| formula | space group | method | bulk modulus [GPa] |
|---|---|---|---|
| TaIrSi (tantalum iridium silicide) | No. 216 | GGA-PBEsol | 229 |